Simulation summary

## Au3 Nb1 Se4 in P-43m
PET-OMAD-S (machine-learned potential) results
bulk elastic modulus: 36 GPa

## SnPtS2Te2 in P2/m
optB88-vdW results
bulk elastic modulus: 33 GPa